Computed values

Crystal & Method & Surface energy [J/m²] & expt. \\
\hline
8H-carborundum (11-20) & r²SCAN+rVV10 & 3.35 & SiC (hexagonal, P63mc): mean surface energy 3 J/m² \\